Calculated properties

## SrLaTi2O6 in Pmn21, No. 31, neutral lanthanum on the strontium site, 40-atom cell
PBEsol results
density of states N(E) averaged over approximately E_F ± 0.4 eV: 0.325 states/eV per atom

## IrTe5 (010) in C2/m, No. 12, 10.2 Å film
PBEsol results
surface formation energy: 0.60 J m⁻²

## Fr2RbLuF6 (110) in Fm-3m, No. 225, 6.8 Å film
HISS results
computed VBM–CBM gap: 7.60 eV

## Sc6Ir5Pt (010) in Cmmm, No. 65, 19.9 Å film
PBEsol results
computed VBM–CBM gap: 0.00 eV

## Zr6PdIn in I4/mmm, (100) surface, 6.6 Å film
PBEsol results
density of states N(E) averaged over approximately E_F ± 0.2 eV: 1.589 states/eV per atom

## W3Se5S in Cm, No. 8
GFN1-xTB (tight binding) results
remark: doubtful: it relaxed to a cell whose proportions differ from the given one's by over 8%
bulk modulus B: 56 GPa

## Pt7NiSi8 in Pm, No. 6, substitutional gold on the platinum site (site 7 of 7), 1 in 14
PBEsol results
density of states N(E) averaged over approximately E_F ± 0.4 eV: 0.281 states/eV per atom

## RbInW2O8 in P-3m1, No. 164
PBEsol0 results
computed max. energy gap near E_F: 7.186 eV
computed ε(lowest unoccupied) − ε(highest occupied): 7.186 eV

## Na2CdSnS4 (100) in I-4, No. 82, 9.7 Å film
HSE06 results
CBM depth below vacuum: 3.32 eV

## UPS (100) in P4/nmm, No. 129, 9.3 Å film
PBEsol+D4 results
remark: doubtful: it includes the strain energy of another functional's geometry
surface formation energy: 1.83 J m⁻²

## MoRu4Ni3 in Pmm2
r²SCAN+rVV10 results
heat of formation: 0.13 eV per atom

## Ga4Al4N5As3 in Cm, No. 8, neutral aluminum vacancy defect (next to 2 N), 32-atom cell
HSE06 results
density of states N(E) averaged over approximately E_F ± 0.4 eV: 0.129 states/eV per atom

## lanthanum(III) tungstate in C2/c, No. 15
B1WC results
strong optical absorption onset E_onset at 10 μm⁻¹: 5.426 eV
reflectance R at λ = 589 nm: 11.55 %
n at 589 nm: 2.030
extinction coefficient at 589 nm: 0.000
n at 193 nm: 2.669
extinction coefficient at 193 nm: 0.950

## LaRhPdSi2 (100) in I-4m2, No. 119, 4.1 Å film
AM05 results
work function φ: 3.58 eV

## FeCo5 (010) in Cmmm, No. 65, 10.5 Å film
HSE06 results
computed VBM–CBM gap: 0.00 eV

## Hf8Sn (110) in I4/mmm, No. 139, 13.4 Å film
HISS results
density of states N(E) averaged over approximately E_F ± 0.2 eV: 1.103 states/eV per atom